First-principles data

According to r2SCAN+U+rVV10, PuCuLi2Cl8 in P-1, #2 has a mean Bader charge (Li) of 0.92 e, a mean Bader charge (Cu) of 1.03 e, a mean Bader charge (Pu) of 2.26 e and a mean Bader charge (Cl) of -0.64 e.